Computed values

When the first reaction intermediate formed when HF breaks the Ga-P bond of Ga(OH)2(H2O)-PH2 (a model cluster for GaP) in water (no further explicit waters, etchant at 1 mol/L, a path on which the metal first binds the new group; at this point: with the bond whole and a new group other than water on the metal) is calculated with ωB97M-V/SMD//B3LYP-D4, the Ga-P Wiberg bond order (bond to the leaving group) is 0.96, the intrinsic atomic orbital charge on the central Ga is 1.16 e, the intrinsic atomic orbital charge on the leaving P is -0.21 e and the Ga-F Wiberg bond order (new bond) is 0.56.

When the reaction [C6H5N]H* + Hf(NEtMe)4 → [C6H5N]Hf(NEtMe)3* + HNEtMe (Hf(NEtMe)4 = tetrakis(ethylmethylamido)hafnium) at a full inhibitor layer of aniline (bound by aniline + OH* → C6H6N* + H2O; 4.2 per nm²) on amorphous HfO2 with 6.7 OH/nm² (in-plane cell area 1.19 nm², pressure of the gas 10 Pa) is calculated with transition-state theory on optB88-vdW//r2SCAN+rVV10 (remark: not checked against measurements; a higher saddle may lie on the way; an unconfirmed saddle; crowded by its periodic images; one patch of a glass that a learned potential made; with estimated vibrations), the log10 of the net rate per site in s⁻¹, ignoring competing reactions (150 °C) is -23.4, the log10 of the net rate per site in s⁻¹, ignoring competing reactions (250 °C) is -20.3 and the log10 of the net rate per site in s⁻¹, ignoring competing reactions (350 °C) is -18.1.

When CH3CH(CH)CH3 on Al/Co-terminated CoAl(110) is calculated with rev-vdW-DF2 (remark: some starts fell apart, so it may be short-lived), the shortest bond from adsorbate C to surface Co is 1.84 Å, the shortest bond from adsorbate C to surface Al is 2.48 Å, the shortest bond from adsorbate H to surface Co is 1.55 Å, the C-H bond length within the adsorbate is 1.30 Å and the longest C-C bond length within the adsorbate is 1.54 Å.

When the gas-phase reaction ZrF4(PMe3) → ZrF4 + PMe3 is calculated with PBE0-D3(BJ) (remark: not checked against measurements), the bond dissociation enthalpy at 298 K is 82.8 kJ/mol and the reaction entropy at 298 K and 1 bar is 141 J/(mol K).

We ran DFT (PBEsol) on tetragonal (P42/nmc) Hf0.5Zr0.5O2 with Y on 6.25% of the cation sites and compensating vacancies on 1.56% of the O sites (clamped to the polar phase's (111) plane at 0% biaxial strain, in its own lowest orientation, one quasi-random Hf15Zr15Y2O63 cell) (remark: the same calculation in r2SCAN+rVV10 missed its lab check) and found that its energy relative to the polar Pca21 film is 20.1 meV per formula unit.

When MoHCl3/Mo(110) is calculated with optB88-vdW//rev-vdW-DF2 (remark: the same calculation in rev-vdW-DF2 missed its lab check; some starts fell apart, so it may be short-lived), the formation energy (against Mo(s), HCl(g) and H2(g)) is -5.22 eV.

When YCu4Al8 (I4/mmm) (r2SCAN-relaxed structure) is calculated with r2SCAN + spin-orbit coupling + Boltzmann transport with a constant mean free path (remark: not checked against measurements), the transverse orbital magnetoresistance Δρ/ρ (averaged over three axes, with field times mean free path at 100 T nm) is 3.4 %, the transverse orbital magnetoresistance Δρ/ρ (averaged over three axes, with field times mean free path at 1000 T nm) is 83 %, the longitudinal orbital magnetoresistance Δρ/ρ (averaged over three axes, with field times mean free path at 100 T nm) is 1.6 % and the longitudinal orbital magnetoresistance Δρ/ρ (averaged over three axes, with field times mean free path at 1000 T nm) is 23 %.

We ran RPBE//rev-vdW-DF2 on Al(CH3)Cl(ads) → Al(CH3)(ads) + Cl(ads) on the Co(0001) surface (remark: this method puts whole depositions too far uphill) and found that its reaction energy (each species adsorbed separately) is -0.18 eV.

We ran ωB97M-V//r2SCAN+rVV10 on HBr adsorbed on bare amorphous InGaZnO4 (coverage 0.86 per nm², reacted: split into Br (on Zn) and H (on O), 1 Br-H bond opened) (remark: not checked against measurements; one small patch, and a learned potential made the glass) and found that its reactive adsorption energy from the gas (negative if exothermic) is -2.86 eV.

We ran harmonic transition-state theory on rev-vdW-DF2 on the reaction Ru(EtCp)(dmpd)* → Ru(CH3C(CH)CHC(CH2)CH3)(EtCp)* + H* on Ru(0001) precovered with 10.1 H per nm² (1.59 nm² cell, dmpd: 2,4-dimethylpentadienyl) (remark: this method missed its lab check on clean surfaces' barriers; the search may have missed a lower arrangement of the layer; any barrier to entering the layer is left out; may be too fast, as any rise to the separated fragments isn't counted) and found that its log10 of the reaction probability per collision from the gas (300 °C, if the layer doesn't block it) is 0.0.

When a complex of an interstitial H atom and substitutional As on the Si site (H_{i}–As_{Si}) in alpha-quartz SiO2 (P3221) (charge +1, spin 1/2, about C1 symmetry, nucleus: O with 1 Si at 1.66 Å and 1 As at 1.73 Å, 1.73 Å from the atom with the most spin) is calculated with hybrid DFT (HSE06) (remark: this charge is never the stable one), the principal ¹⁷O hyperfine value (smallest in size) is -19.4 MHz, the principal ¹⁷O hyperfine value (middle in size) is -19.9 MHz, the principal ¹⁷O hyperfine value (largest in size) is -134 MHz and the core-polarization part of the isotropic ¹⁷O hyperfine coupling is 30.8 MHz.

We ran CCSD(T)//ωB97X-D3(BJ) on the dissociative attachment process e + NiCl(NH2) → Cl + Ni(NH2)⁻ in the gas phase (remark: not checked against measurements; a ground state's spin is unsure; an electronic state is unsure) and found that its thermochemical threshold energy at 0 K is 3.51 eV.

We ran optB88-vdW//rev-vdW-DF2 on layer of Br adatoms on the Al-terminated (110) surface of Al3Ta (lateral cell area: 1.4 nm²) (remark: not checked against measurements; the surface itself rearranges; lies above a mixture of thinner and denser layers in rev-vdW-DF2) and found that its mean formation energy per adsorbate (7.2 per nm², against Br2(g)) is -1.96 eV.

We ran r2SCAN-D4//ωB97X-D3(BJ) on the gas-phase ion-pair formation e⁻ + Ru(CO)4(thf) → Ru(CO)3(thf)⁻ + CO⁺ + e⁻ (thf: tetrahydrofuran) (remark: not checked against measurements) and found that its thermochemical threshold energy at 0 K is 14.14 eV.

We ran HSE06 on r2SCAN geometries on an O atom (bonded to 1 Ga and 3 Zn; 3.53 Å from the defect) at interstitial H (charge -1; as a hydroxyl; nearest metals Zn at 2.3 Å, In at 2.6 Å, Ga at 2.7 Å, In at 2.8 Å and Ga at 2.8 Å) in amorphous In-Ga-Zn oxide (In:Ga:Zn = 1:1:4) (remark: such values missed their lab check; a learned potential made the glass; it may ionize in a larger cell; metals trap two of the electrons, and in HSE06 such forms are almost never as stable as charge +1) and found that its quadrupole coupling C_Q of ¹⁷O is 1.95 MHz.

When the C54 TiSi2(001) / 4 atomic planes of bcc Ta(110) / bcc Mo(110) junction (bottom → top, 6:15:16 in-plane cells, strain ε_max = 4%, twist between close-packed rows θ_12 = 1° and θ_23 = 0°, a < b < c) is calculated with DFT (r2SCAN) (remark: an idealized interface), the interlayer spacing (between the Ta and the upper Mo) is 2.34 Å and the shortest Ta-Mo distance (between the Ta and the upper Mo) is 2.72 Å.

When an O atom (bonded to 1 In and 3 Zn; 3.23 Å from the defect) at an O vacancy (charge +2; the missing O was bonded to 4 Zn; nearest metals Zn at 1.9 Å, Zn at 2.0 Å, Zn at 2.1 Å, Zn at 2.5 Å and Zn at 2.9 Å) in non-crystalline In-Zn oxide of metal composition In:Zn = 1:5 is calculated with LAK on r2SCAN geometries (remark: such values missed their lab check; a learned potential made the glass), the quadrupole coupling C_Q of ¹⁷O is 0.97 MHz.

We ran rev-vdW-DF2//r2SCAN+rVV10 on the etch step (*Si)2(*SiI)SiI → (*Si)2SiI2 + *Si (I moving from its neighbour; once the site has reacted with 1 I2) on bare Si(100) slab with p(2×2) buckled dimer rows (A = 1.18 nm² per surface cell) (remark: not checked against measurements; other bonds change too) and found that its reaction energy (to the product, at the best site found) is 2.26 eV.

When H-capped diamond(111) (one H on every first-layer C) with adsorbed TiCl4 (1.14 intact molecules per nm²) is calculated with r2SCAN+rVV10 (remark: the gap nearly closes, so it's sensitive to the cell and method), the net Bader charge on the adsorbate is -0.13 e and the vacuum level shift on adsorption is 0.57 eV.

We ran PBEsol on r2SCAN geometries on substitutional Ru on the Ti site (RuTi) in TiB2 (P6/mmm) (Δμ_i ≤ 0 and vacancy E_f ≥ 0 as the only bounds on the rich limits, no limits from other compounds) (remark: not checked against measurements; may not be converged with the cell's size) and found that its solution energy (Ti-rich, Ru from bulk Ru) is 3.94 eV and its solution energy (B-rich, Ru from bulk Ru) is 0.55 eV.

When Ti(C2H5)I3 on the Al-terminated (110) surface of Al3Ti is calculated with rev-vdW-DF2 (remark: this method missed its lab check), the formation energy (against Ti(s), CH4(g), HI(g) and H2(g)) is -4.31 eV.

We ran rev-vdW-DF2 on the reaction Ir(CH2CHCCH2)(Cp)* → Ir(Cp)* + CH2CHCCH2* on Ir(211) (remark: this method puts whole depositions too far uphill) and found that its reaction energy (each species adsorbed separately) is -0.36 eV.

We ran hybrid DFT (HSE06) on BaPt5 (P6/mmm) (r2SCAN-relaxed structure) and found that its mean Fermi velocity is 6.66 ×10⁵ m/s.

When tBuOH adsorbed on fluorinated α-Al2O3(0001), with 15.3 bridging F per nm² (coverage 0.73 per nm², intact) is calculated with r2SCAN+rVV10, the net Bader charge on the adsorbate is 0.03 e and the vacuum level shift on adsorption is -0.38 eV.

We ran HSE06 (partly with r2SCAN force constants) + T-matrix and Boltzmann transport on substitutional Pd on the C site (PdC) in 4H-SiC (P63mc) (4H, hexagonal carbon site, +2 charge state, defect density 1e20 cm⁻³, electron-phonon scattering neglected, isotropic average) (remark: the same calculation in r2SCAN missed its lab check on dopants that give free carriers; from a small supercell, whose images affect the defect strongly) and found that its lattice thermal conductivity at 300 K (with only the defect's mass change) is 173 W/(m K).

We ran DFT (r2SCAN) on substitutional Zn on the Ru site (ZnRu) in RuAl (Pm-3m) and found that its relaxation volume (216-site supercell) is 1.6 Å³, its distance from the defect atom to the nearest Al atom is 2.69 Å and its Bader charge of the Zn defect atom is -0.37 e.

When the sublimation In2(CH2SiMe3)4(OiPr)2(s) → In2(CH2SiMe3)4(OiPr)2(g) (CH2SiMe3 has SMILES C[Si](C)(C)[CH2-]) (2 formula units per primitive cell of the P-1 molecular crystal) is calculated with r2SCAN+rVV10//rev-vdW-DF2 (remark: the same calculation in rev-vdW-DF2 missed its lab check on differences between like compounds), the static sublimation energy (no vibrations) is 160.4 kJ/mol and the sublimation enthalpy at 298 K (estimated as the static energy minus 2RT) is 155.4 kJ/mol.

We ran ωB97M-V//ωB97X-D3(BJ) on the gas-phase dissociative electron attachment e⁻ + Nb(NtBu)F → Nb(NtBu)⁻ + F (remark: not checked against measurements) and found that its thermochemical threshold energy at 0 K is 5.13 eV.

We ran r2SCAN+rVV10 on the etch step *NbF3 + *F → NbF4(g) (the Nb is an adatom, and takes F from the terrace) on Nb(110) at a terrace loading of 7.3 F/nm² (A = 1.23 nm² per surface cell) (remark: not checked against measurements; the open-shell product is less sure) and found that its reaction energy (to the separated products) is 3.35 eV, its desorption energy of the gaseous product is 3.40 eV and its desorption energy of the gaseous product (from its lowest adsorbed form found) is 3.66 eV.

We ran collision-limit rate theory on r2SCAN-D4//ωB97X-D3(BJ) on the vapor-phase conversion of ScBr3 and Zn(C2H5)2 into Sc(C2H5)Br2 and Zn(C2H5)Br by exchange of ligands (remark: not checked against measurements; no saddle was found, and the real rate may be far lower) and found that its log10 of an upper bound on the rate constant in cm³ molecule⁻¹ s⁻¹ (100 °C, high-pressure limit) is -11.7, its log10 of an upper bound on the rate constant in cm³ molecule⁻¹ s⁻¹ (200 °C, high-pressure limit) is -11.1, its log10 of an upper bound on the rate constant in cm³ molecule⁻¹ s⁻¹ (300 °C, high-pressure limit) is -10.7 and its log10 of an upper bound on the rate constant in cm³ molecule⁻¹ s⁻¹ (400 °C, high-pressure limit) is -10.4.

We ran DFT (LDA) on (Y, Ta)-codoped t-Hf0.5Zr0.5O2 (P42/nmc) with dopants on 6.25% and 6.25% of cation sites, respectively (in-plane cell vectors of the polar phase's (001) plane scaled by 0% biaxial strain, own orientation of lowest energy, one special quasi-random Hf14Zr14Y2Ta2O64 cell) (remark: the same calculation in r2SCAN+rVV10 missed its lab check; linear only in small fields) and found that its mean static permittivity (at fixed strain) is 60.2, its static permittivity normal to the film (at fixed strain, with its fourfold axis in the film's plane) is 87.5, its lowest principal static permittivity (at fixed strain) is 20.8, its middle principal static permittivity (at fixed strain) is 71.9 and its highest principal static permittivity (at fixed strain) is 87.9.

When the gas-phase reaction Te(SiH3)Cl → TeCl + SiH3 is calculated with ωB97M-V//PBE0-D3(BJ) (remark: spin-orbit coupling is treated only roughly), the bond dissociation enthalpy at 298 K is 245.1 kJ/mol, the Gibbs energy of reaction at 298 K and 1 bar is 204 kJ/mol, the Gibbs energy of reaction at 500 K and 1 bar is 175 kJ/mol and the Gibbs energy of reaction at 700 K and 1 bar is 147 kJ/mol.